Calculations on LiLaS2 (R-3m) with SevenNet-l3i5 (machine-learned potential) yield a frequency of the lowest Γ-point optical mode (negative values denote imaginary frequencies) of 42.31 cm^-1.

Calculations on InNbSn (Cmcm, orthorhombic) with r2SCAN+SOC yield a V/N of 20.8 Å³ per atom.

With HSE06, we obtain for NaCl-type indium(III) phosphide a DOS near E_F (about ±0.2 eV) of 0.443 states/eV per atom and a mean magnitude of the group velocity on the Fermi surface of 7.580 10⁵ m/s.

With r2SCAN, we obtain for AuIn4PtSc6 (I4/mmm, tetragonal) a ρ of 7.323 g cm⁻³, an average distance from each atom to its closest neighbor of 2.984 Å and an average Pt-site bond length (8 nearest neighbors) of 2.869 Å.

Calculations on Pt3SbZn2 (P-3m1, trigonal) with HSE06 (remark: doubtful: it relaxed to a cell whose proportions differ from the given one's by over 8%) yield a ΔH_f of -0.47 eV atom⁻¹.

Calculations on CdI2-type hafnium disulphide (-4.5% uniaxial strain parallel to [11-20]) with r2SCAN+D3(BJ) (remark: doubtful: two programs disagree under rev-vdW-DF2) yield a lattice contribution to the thermal conductivity normal to the c axis at 300 K of 21.65 W m-1 K-1 and a lattice thermal conductivity in the c direction at 300 K of 2.937 W m-1 K-1.

With SevenNet-0 (machine-learned potential), we obtain for BeS4Zn3 (Amm2, orthorhombic) (remark: without LO-TO splitting) a highest Γ-point phonon frequency of 492 cm^-1.

Calculations on Ba2CaO3S3Zn3 (R3, rhombohedral) (-1.5% equibiaxial strain in (0001)) with MS1 yield a V/N of 19.8 Å³ per atom.